First-principles data

| Compound | Space group | Case | Functional | Remark | Result |
|---|---|---|---|---|---|
| HfVS4 | P-3m1 | - | DFT-PBE | - | density of states within about 0.4 eV of the Fermi level 0.395 states/eV per atom; spin polarisation near the Fermi level 70.74 %; largest spin moment on one atom 1.079 μB |
| Pt2PdNiSi4 | Pm | under 4 GPa pressure | MACE-MPA-0 (machine-learned potential) | - | volume 14 Å³/atom |
| NiAs-type SnCu | P63/mmc | uniaxial [0001] strain of -4.5% | DFT (LDA) | without LO-TO splitting | top optical phonon 320 cm-1 |
| B2 CuZr | - | uniaxially strained by +1% along [110], zero transverse strain | PET-OMat-S (machine-learned potential) | - | energy relative to the unstrained cell 0.833 meV/atom; uniaxial stress, positive in tension 1.543 GPa |
| La2IrAuSi2 | Imm2 | +1.5% uniaxial strain along [100] | DFT-PBEsol | - | volume 22 Å³/atom |
| Sc2In | P63/mmc | -3.6% isotropic strain within the (10-10) plane | PET-OMAD-S (machine-learned potential) | - | volume 21 Å³/atom |
| TaVMo | P3m1 | - | optB88-vdW | - | elastic constant C13 172.1 GPa; elastic constant C33 265.4 GPa; elastic constant C44 78.69 GPa; Poisson's ratio (Hill average) 0.362; longitudinal speed of sound in a polycrystal 5.055 km/s; transverse speed of sound in a polycrystal 2.354 km/s |
| AgPO3 | R3m | - | rSCAN | - | mean electron mass 0.45 m_e |
| Mg2Sb | Fm-3m | - | DFT-r2SCAN | - | lowest optical phonon at the zone centre (negative if imaginary) 168.4 cm⁻¹ |
| HfZrW2Mo2 | Imm2 | - | PET-MAD-S 1.6 (machine-learned potential) | - | shear modulus (Hill average) 82.13 GPa; Young's modulus (Hill average) 212.7 GPa |
| SnCdSeTe | R3m | cell parameters taken from SnGeSeTe | vdW-DF-cx | - | density of states within about 0.2 eV of the Fermi level 0.139 states/eV per atom |
| Zn2SeS | P-4m2 | - | DFT-PBEsol | - | calculated band gap 1.5 eV |